1. TiFeLaSrO₆ (space group F4̄3m): SCAN maximum local spin moment 4.111 Bohr magnetons